Computed values

r2SCAN on r2SCAN+rVV10 geometries run on Ir(111) slab with a p(2×2) array of O adatoms in threefold fcc positions (¼ monolayer), Sn atom (bonded to 4 N, and to O and Ir of the surface) of intact adsorbed Sn(NMe2)4, surface coverage 0.98 nm⁻² (remark: partly dissociated, with a bond stretched by over 18%) finished: initial-state Bader charge of Sn (no core hole) = 1.90 e, Sn Bader charge (core-hole state, incl. hole charge) = 1.95 e, adsorbate's uptake of Bader electrons in response to core ionisation (overstates the charge transfer) = 0.90
DFT-r2SCAN run on added Sn atom in a-SiCN:H (H content 39 at.%), q = 0, mean over supercells (remark: the glass is a bond-switching model) finished: Bader charge of Sn at the start of migration = 0.79 e, M_tot (initial state of migration) = 0 μB, minimum Sn–neighbour separation at the beginning of the migration path = 2.09 Å, initial-state strain energy of the glass matrix for migration = 3.67 eV
DFT-r2SCAN run on added Sn atom in organosilicate glass (SiCOH), methyl-to-silicon ratio 2:3, q = 0, mean over supercells (remark: the glass is a bond-switching model) finished: Bader charge of tin (Sn) at the saddle point of the diffusion hop = 0.59 e, total magnetization at the diffusion saddle point = 0 μB, Sn nearest-neighbor distance at the top of the migration barrier = 1.82 Å, host strain energy at the saddle point of the hop = 3.28 eV
DFT-r2SCAN run on cubic GaSb (space group F-43m), Sn_Sb at the (111) CTB, rotation-type twin, total supercell charge -1 finished: Bader charge of Sn at the site nearest the fault plane = -0.03 e, d_NN(Sn), site closest to fault plane = 2.604 Å, net atomic charge of Sn from Bader analysis, far from the fault = -0.03 e, d_NN(Sn) far from the fault = 2.602 Å
DFT-r2SCAN run on cassiterite (SnO2), vanadium atom occupying a Sn lattice site, charge +1, atom: Sn with 6 O at 2.03 to 2.15 Å, 3.2 Å from the defect finished: ground-state partial charge on tin from Bader analysis = 2.56 e, Bader charge difference Δq of Sn (defective minus pristine crystal) = -0.02 e
r2SCAN+rVV10 run on Sn single atom + V_Se(top) in free-standing 1H-MoSe2 monolayer, as adsorbed, bottom-side approach finished: Q_B(Sn) = 0.91 e, Sn magnetic moment (Hirshfeld) = 0.01 μB, total magnetization = 2 μB, shortest tin–selenium distance = 2.68 Å, shortest tin–molybdenum distance = 3.27 Å
DFT-r2SCAN run on AlN (space group P63mc), Sn on N's site at the inversion domain boundary of the type IDB* on (10-10), charge -1 finished: Bader charge of Sn at the site nearest the fault plane = -2.75 e, d_NN(Sn), site closest to fault plane = 2.318 Å, net atomic charge of Sn from Bader analysis, far from the fault = -2.70 e, d_NN(Sn) far from the fault = 2.324 Å
DFT-r2SCAN run on trigonal Ta2N (space group P-31m), Sn_i migration finished: Bader charge on Sn at the saddle point = -0.55 e, local magnetic moment on Sn in the transition state = 0.0 μB, saddle-point relaxation volume = 23.5 Å³, closest Sn-Ta contact in the saddle-point configuration = 2.40 Å, closest Sn-N contact in the saddle-point configuration = 2.80 Å
DFT-PBEsol run on cubic Fe (space group Im-3m), cleavage fracture on a (110) plane decorated with Sn_Fe substitutional defects, 4.55 Sn atoms/nm² (1 per 4 primitive surface cells), charge-neutral supercell, cleaved between atomic layers 1.97 Å apart, Sn on the relaxed cleavage surface finished: net Bader charge of tin = 0.11 e, closest Sn-Fe contact = 2.55 Å, z(Sn) − z(topmost host atom) = 0.72 Å, local magnetic moment on Sn = 0.11 μB
r2SCAN+rVV10 run on single Sn adatom on free-standing monolayer h-BN with an H-terminated six-atom ring vacancy (6 rim atoms, one H each), at its final position after adsorption finished: Q_B(Sn) = 0.02 e, Sn magnetic moment (Hirshfeld) = 1.66 μB, total magnetization = 2 μB, shortest tin–nitrogen distance = 2.55 Å
DFT-r2SCAN run on tetragonal TiAlN2 (space group I41/amd), Sn atom occupying a Ti lattice site (Sn_Ti), chemically ordered alloy finished: net Bader charge of tin = 2.27 e, local magnetic moment on Sn = 0.01 μB, Ω_rel = 6.5 Å³, closest Sn-N contact = 2.10 Å
DFT-r2SCAN run on wurtzite GaN, N-Sn pair (N_i–Sn_Ga), charge 0, atom: Sn with 5 N at 2.05 to 2.08 Å, part of the defect finished: ground-state partial charge on tin from Bader analysis = 2.12 e
r2SCAN+rVV10 run on one Sn atom on free-standing graphene with a single C vacancy, where it lands finished: Q_B(Sn) = 1.01 e, Sn magnetic moment (Hirshfeld) = 0.00 μB, total magnetization = 0 μB, shortest tin–carbon distance = 2.12 Å
DFT-r2SCAN run on cubic NiAl (space group Pm-3m), Sn diffusion via vacancies, substitutional on the Al site, paired with V_Al finished: Bader charge on Sn at the saddle point = 0.18 e, local magnetic moment on Sn in the transition state = 0.0 μB, saddle-point relaxation volume = 7.2 Å³, closest Sn-Ni contact in the saddle-point configuration = 2.53 Å, closest Sn-Al contact in the saddle-point configuration = 2.87 Å
DFT-r2SCAN run on an extra Sn atom in amorphous Si3N4, charge 0, mean over cells' lowest sites (remark: a learned potential made the glass; the guest binds to a flaw of the glass in some cells) finished: Q_B(Sn) = 1.19 e, total magnetization = 0 μB
DFT-r2SCAN run on ZB GaAs, Sn atom occupying an As lattice site (Sn_As), charge -1, atom: Sn with 4 Ga at 2.53 to 2.54 Å, part of the defect finished: ground-state partial charge on tin from Bader analysis = -0.07 e
DFT-r2SCAN run on Cu (space group Fm-3m), cleavage through a sheet of Sn on Cu sites in the (110) plane, 2.77 Sn per nm² or 1 per 4 primitive cells of the plane, neutral cell, cut between atomic planes 1.26 Å apart, with Sn on the relaxed surface after cleaving finished: net Bader charge of tin = 0.26 e, closest Sn-Cu contact = 2.605 Å, z(Sn) − z(topmost host atom) = 0.47 Å
DFT-r2SCAN run on InGaZnO4 (space group P2/m), N on O's site next to Sn on Ga's site, Ga and Zn ordered in rows, charge 0, on the O site with 2 Ga at 1.88 to 2.15 Å and 2 Zn at 1.97 Å, atom: Sn with 4 O at 1.99 to 2.05 Å and 1 N at 2.06 Å, part of the defect finished: ground-state partial charge on tin from Bader analysis = 2.38 e
DFT-r2SCAN run on Sn-for-Ta substitution in amorphous Ta50N32O18, averaged over sites (remark: a learned potential made the glass) finished: Q_B(Sn) = 0.38 e, Sn Bader volume = 17.1 Å³, magnetic moment of Sn = 0.0 μB, separation of the tin atom from its closest neighbor = 2.22 Å
DFT-r2SCAN run on low quartz (SiO2), Sn-S pair (Sn_Si–S_O), charge 0, atom: Sn with 3 O at 1.92 to 1.94 Å and 1 S at 2.31 Å, part of the defect finished: ground-state partial charge on tin from Bader analysis = 2.28 e
DFT-r2SCAN run on Sn_i in amorphous Ti42Si8N50, relaxation started from the biggest holes in the network, averaged over sites (remark: a learned potential made the glass) finished: Bader charge of Sn at the transition state of the easiest hop = 0.40 e, V_B(Sn) at the TS of the lowest-E_a hop = 24.3 Å³, Sn magnetic moment at the saddle point of the easiest hop = 0.0 μB, d_min(Sn–X), X = any atom, at the lowest-energy-barrier saddle point = 2.19 Å
r2SCAN (VASP) run on hexagonal Ge (space group P63/mmc), substitutional Sn on the Ge site at the I3 (T2) (0001) stacking fault, charge state 0 finished: Bader charge of Sn at the site nearest the fault plane = 0.3 e, minimum Sn–Ge separation for the site nearest the fault plane = 2.586 Å, off-site shift Δr(Sn) at the site closest to the fault = 0.01 Å, net atomic charge of Sn from Bader analysis, far from the fault = 0.3 e, shortest nearest-neighbour distance d(Sn–Ge) at a site remote from the fault = 2.589 Å, off-site shift Δr(Sn) at a site remote from the fault = 0.01 Å
DFT-r2SCAN run on Sn on Ru's site in amorphous Ru50Ta50, mean over sites (remark: a learned potential made the glass) finished: Q_B(Sn) = -0.14 e, Sn Bader volume = 17.4 Å³, magnetic moment of Sn = 0.0 μB, separation of the tin atom from its closest neighbor = 2.63 Å
r2SCAN+rVV10 run on one Sn atom on free-standing single-layer 1H-MoS2 with 3 vacant S columns around one ring, at its final position after adsorption finished: Q_B(Sn) = 0.28 e, Sn magnetic moment (Hirshfeld) = 0.00 μB, total magnetization = 0 μB, shortest tin–molybdenum distance = 2.83 Å
r2SCAN on r2SCAN+rVV10 geometries run on gaseous tetrakis(tert-butoxo)tin (Sn(OtBu)4), Sn atom (bonded to 4 O), isolated, in vacuum finished: initial-state Bader charge of Sn (no core hole) = 2.37 e, Sn Bader charge (core-hole state, incl. hole charge) = 2.63 e
r2SCAN on r2SCAN+rVV10 geometries run on Mo(110)-(2×1) with 0.5 ML of O in threefold hollow sites, Sn atom (bonded to 4 N, and to 2 O of the surface) of intact adsorbed Sn(NMe2)4, surface coverage 0.89 nm⁻² finished: initial-state Bader charge of Sn (no core hole) = 2.21 e, Sn Bader charge (core-hole state, incl. hole charge) = 2.33 e, adsorbate's uptake of Bader electrons in response to core ionisation (overstates the charge transfer) = 0.70
DFT-r2SCAN run on α-SnO, vacancy-vacancy pair (V_O–V_O), charge state 0 (remark: the vacancy's electrons may be shared out unevenly) finished: mean Bader charge on 2 Sn atoms at 1.6 Å from the defect centre = 0.48 e, QTAIM charge of a single O atom 2.9 Å away from the defect centre = -1.31 e, mean Bader charge on 3 O atoms at 3.0 Å from the defect centre = -1.31 e, mean Bader charge on 4 Sn atoms at 3.2 Å from the defect centre = 1.08 e, mean Bader charge on 2 O atoms at 4.0 Å from the defect centre = -1.32 e, mean Bader charge on 2 O atoms at 4.8 Å from the defect centre = -1.31 e
DFT-r2SCAN run on cubic ZrN (space group Fm-3m), Sn diffusion via vacancies, substitutional on the N site, paired with V_N finished: Bader charge of Sn in the lowest-energy configuration = -1.36 e, local magnetic moment on Sn in the most stable configuration = 0.0 μB, relaxation volume in the lowest-energy state = 22.4 Å³, minimum Sn-Zr distance in the ground state = 2.55 Å, minimum Sn-N distance in the ground state = 3.27 Å
DFT-r2SCAN run on Sn-for-Ti substitution in amorphous Ti42C17N41, averaged over sites (remark: a learned potential made the glass) finished: Q_B(Sn) = 1.67 e, Sn Bader volume = 13.4 Å³, magnetic moment of Sn = 0.0 μB, separation of the tin atom from its closest neighbor = 2.07 Å
DFT-r2SCAN run on an extra Sn atom in amorphous Al2O3, charge +4, mean over cells' lowest sites (remark: a learned potential made the glass) finished: Q_B(Sn) = 2.54 e, total magnetization = 0 μB
DFT-r2SCAN run on cubic InAs (space group F-43m), Sn_In at the (111) CTB, rotation-type twin, total supercell charge +1 finished: Bader charge of Sn at the site nearest the fault plane = 0.84 e, d_NN(Sn), site closest to fault plane = 2.643 Å, net atomic charge of Sn from Bader analysis, far from the fault = 0.84 e, d_NN(Sn) far from the fault = 2.641 Å
r2SCAN+rVV10 run on isolated Sn atom on defective free-standing ML GaS (one V_S, upper face), as adsorbed, bottom-side approach finished: Q_B(Sn) = 0.67 e, Sn magnetic moment (Hirshfeld) = 0.73 μB, total magnetization = 0 μB, shortest tin–sulfur distance = 2.66 Å